Calculated properties

DFT-r2SCAN predicts that HfO5Y2 in C2/c has a hole mass (at 7° from the normal to the ab plane) of 1.8 m_e, a hole mass (at 7° from a) of 3.3 m_e and a hole mass (along b) of 4.7 m_e.
DFT-r2SCAN gives BaSr2Al2P4 in C2/m a r2SCAN gap without the coupling of 0.68 eV.
r²SCAN+U predicts that InMn2O6Pa in R3 has a nearest neighbours (Mn–O) of 2.10 Å, a nearest neighbours (In–O) of 2.15 Å and a nearest neighbours (Pa–O) of 2.17 Å.
DFT-r2SCAN gives P2PdRb4Se8 in P-1 a r2SCAN gap without the coupling of 1.54 eV.
r²SCAN with spin–orbit coupling predicts that PtSSi in P213 has a valence spin splitting of 83 meV and a conduction spin splitting of 10 meV.
DFT-r2SCAN gives Ag2Pd7Sr3 in R-3m a nearest neighbours (Pd–Pd) of 2.75 Å, a nearest neighbours (Pd–Ag) of 2.76 Å, a nearest neighbours (Sr–Pd) of 3.15 Å and a nearest neighbours (Sr–Ag) of 3.20 Å.
DFT-r2SCAN predicts that AgAsO6W in P-31c has a hole mass (in the ab plane) of 2.2 m_e and a hole mass (along c) of 1.3 m_e.
DFT-r2SCAN predicts that Al3Cu2NiYZr2 in Amm2 has an interband ε2 (3 eV) of 12 and an interband ε2 (5 eV) of 8.9.
DFT-r2SCAN predicts that SrCu4As3 in P4/mmm has a plasma frequency of 3.86 eV, a rms Fermi velocity of 5.65 ×10⁵ m/s, a resistivity times mean free path of 19.6 ×10⁻¹⁶ Ω m², a lowest plasma frequency of 3.85 eV, a highest plasma frequency of 3.88 eV and a resistivity times mean free path along best axis of 18.8 ×10⁻¹⁶ Ω m².
DFT-r2SCAN gives AlWZr in Imma an interband ε2 (0.5 eV) of 57, an interband ε2 (0.75 eV) of 37, an interband ε2 (1 eV) of 40, an interband ε2 (1.25 eV) of 40, an interband ε2 (1.5 eV) of 32 and an interband ε2 (2 eV) of 23.
r²SCAN+rVV10 gives ordered BaCd0.5Zn0.5OTe in P3m1 a nearest neighbours (Zn–O) of 1.89 Å, a nearest neighbours (Cd–O) of 2.12 Å, a nearest neighbours (Ba–O) of 2.60 Å, a nearest neighbours (Zn–Te) of 2.72 Å and a nearest neighbours (Cd–Te) of 2.80 Å.
DFT-r2SCAN gives Ca2LaAl in P4mm a nearest neighbours (La–Al) of 3.24 Å, a nearest neighbours (Ca–Al) of 3.25 Å and a nearest neighbours (Ca–Ca) of 3.73 Å.